DFT results

- intermediate IM2 in the attack of H₃PO₄ on SiF₃-OSi(OH)₃ (a molecular model of SiO₂) leading to Si–O cleavage in water, 2 further explicit waters, etchant at 1 mol/L, associative path; at this point: adduct: B3LYP-D4/C-PCM Si-O distance (bond to the leaving group) 1.702 Å